Calculated properties

DFT-PBEsol predicts that a neutral Li vacancy in Ni₂LiIO₆ (space group R3) (supercell of 40 atoms) has a theoretical energy gap between occupied and unoccupied states of 0.000 eV.
SG4 predicts that the (110) surface of NiAlGe (space group F-43m) (7.9 Å film) (remark: doubtful: it includes the strain energy of another functional's geometry) has a γ_surf of 1.65 J m-2.
DFT-r2SCAN predicts that a neutral In vacancy (5-fold site) in In₆Mg₂Sr (space group Immm) (supercell of 36 atoms) (remark: doubtful: a label or description may not fit the structure that was computed) has a density of states within about 0.4 eV of the Fermi energy of 0.364 states/eV per atom.
rVV10 predicts that an isolated sheet of In₂S₃ (space group Cm) (1 monolayer) (remark: doubtful) has an EA of 5.35 eV.